{"formula": "bixbyite In2O3", "case": "nearest-neighbor Ga_In–Al_In pair, charge +1, spin 1/2, on the In site with 6 O at a mean 2.18 Å and the In site with 6 O at a mean 2.19 Å, about C1 symmetry, nucleus: In with 6 O at 2.12 to 2.22 Å, 2.22 Å from the atom with the most spin", "xc": "PBEsol on HSE06 geometries", "remark": "the isotropic part lacks core polarization", "Fermi contact hyperfine parameter a of ¹¹⁵In [MHz]": -98.6, "¹¹⁵In dipolar hyperfine coupling T (A∥ = A_iso + 2T) [MHz]": -2.24}
{"formula": "zinc-blende InP", "case": "nearest-neighbor Si_In–O_P pair, charge +1, spin 1/2, about Cs symmetry, nucleus: In with 4 P at 2.55 to 2.59 Å, 4.19 Å from the atom with the most spin, mean of 2 alike", "xc": "HSE06 hybrid DFT", "remark": "this charge is never the stable one; the isotropic part lacks core polarization", "Fermi contact hyperfine parameter a of ¹¹⁵In [MHz]": 61.6, "¹¹⁵In dipolar hyperfine coupling T (A∥ = A_iso + 2T) [MHz]": 2.65}